Computed values

Mn₈Si₂B₃ (Pmmn, no. 59) by r2SCAN meta-GGA -> density of states at the Fermi energy 0.37 per eV per atom
In₃PtCa (I4mm, no. 107) by r2SCAN meta-GGA -> EFG tensor eigenvalue Vzz for Ca 2.84 ×10²¹ V/m², Ca quadrupolar asymmetry parameter ηQ 0.00, Ca quadrupolar coupling magnitude 2.80 MHz, frequency of the uppermost Ca NQR line 0.600 MHz